DFT results

| compound | symmetry | system | method | remark | near-Fermi-level density of states (DOS, window half-width ≈ 0.4 eV) [states/eV per atom] |
|---|---|---|---|---|---|
| Ag9In2Ga | P4/mmm, tetragonal | neutral indium interstitial, 24 atoms per supercell | HISS | doubtful | 0.220 |